TaIr5 [Cmmm], neutral Ir vacancy (site 2 of 3), 36-atom cell, Ta-rich / DFT-PBEsol (remark: doubtful) / formation energy E<sub>f</sub>: 2.0 eV
HfTa3N6 [P21/m], neutral Ta vacancy (site 3 of 3), 40-atom cell, from the pure elements / PET-OMat-S (machine-learned potential) / formation energy E<sub>f</sub>: 6.1 eV
V5Ru6Si [Cmmm], neutral V vacancy (next to 8 Ru), 36-atom cell, from the pure elements / DFT (LDA) (remark: doubtful: it includes the strain energy of another functional's geometry) / formation energy E<sub>f</sub>: 2.0 eV
Nb<sub>3</sub>V<sub>2</sub>N<sub>5</sub> [P-6m2], neutral N monovacancy (v<sub>N</sub>) (next to 3 Nb and 3 V), relative to the pure elements, supercell of 40 atoms / DFT-PBEsol / formation energy E<sub>f</sub>: 4.3 eV